DFT results

Within DFT (r2SCAN), Ag1 Ti1 in Pmma, orthorhombic is found to have a frequency of the lowest Γ-point optical mode (negative values denote imaginary frequencies) of 89.21 1/cm.
Within CHGNet 0.3.0+D3(BJ) (machine-learned potential), S2 Sb2 Se1 in R-3m, rhombohedral (at 4.5 GPa) (remark: doubtful: it relaxed to a cell whose proportions differ from the given one's by over 8%) is found to have a frequency of the lowest Γ-point optical mode (negative values denote imaginary frequencies) of 55.72 1/cm.
Within hybrid DFT (HSE06), MgCrTeO6 in P312 is found to have a frequency of the lowest Γ-point optical mode (negative values denote imaginary frequencies) of -325.7 1/cm.
Within DFT (r2SCAN), Al1 In1 O3 in R3m, rhombohedral (at 12 GPa) is found to have a frequency of the lowest Γ-point optical mode (negative values denote imaginary frequencies) of 197.2 1/cm, a directionally averaged lattice thermal conductivity κL at room temperature of 44.08 W/mK, an in-plane (⊥ c) lattice thermal conductivity at room temperature of 46.49 W/mK, a lattice thermal conductivity in the c direction at room temperature of 39.27 W/mK and an average lattice thermal conductivity of the isotopically pure crystal at room temperature of 44.19 W/mK.
K2 Se4 Ta1 Tl1 in I-42m, tetragonal (-3.6% biaxial strain in the (001) plane) was studied in DFT-PBEsol, where its frequency of the lowest Γ-point optical mode (negative values denote imaginary frequencies) equals 42.46 1/cm, its average high-frequency dielectric constant equals 6.169, its isotropically averaged refractive index n(λ → ∞) equals 2.484 and its refractive index difference ne − no equals 0.430.
Zn2GaAl3O8 in R-3m (+2.4% biaxial strain in the (0001) plane) was studied in DFT (r2SCAN), where its frequency of the lowest Γ-point optical mode (negative values denote imaginary frequencies) equals 179.6 1/cm, its directionally averaged lattice thermal conductivity κL at room temperature equals 19.01 W/mK, its in-plane (⊥ c) lattice thermal conductivity at room temperature equals 18.20 W/mK, its lattice thermal conductivity in the c direction at room temperature equals 20.64 W/mK and its average lattice thermal conductivity of the isotopically pure crystal at room temperature equals 19.39 W/mK.
Cr1 Ta3 in P4/mmm, tetragonal (-2% biaxial strain in the (100) plane) was studied in DFT (r2SCAN), where its frequency of the lowest Γ-point optical mode (negative values denote imaginary frequencies) equals 96.58 1/cm.
Within hybrid DFT (HSE06), Al3 Co2 Ni1 in P4/mmm, tetragonal is found to have a frequency of the lowest Γ-point optical mode (negative values denote imaginary frequencies) of 152.8 1/cm.
CdSiP2 in I-42d (+3.6% uniaxial strain along [110]) was studied in DFT-PBEsol, where its frequency of the lowest Γ-point optical mode (negative values denote imaginary frequencies) equals 63.74 1/cm.
Al5 Mo1 Sc2 in I4mm, tetragonal was studied in DFT-PBEsol, where its frequency of the lowest Γ-point optical mode (negative values denote imaginary frequencies) equals 68.98 1/cm.
Within DFT-PBEsol, As1 Ga6 N2 P3 in P3m1, trigonal (+1% biaxial strain in the (0001) plane) is found to have a frequency of the lowest Γ-point optical mode (negative values denote imaginary frequencies) of 43.12 1/cm.
trinickel silicide in I4/mmm, tetragonal (on the lattice of Ni3Ge) was studied in DFT-PBEsol, where its frequency of the lowest Γ-point optical mode (negative values denote imaginary frequencies) equals 170.1 1/cm.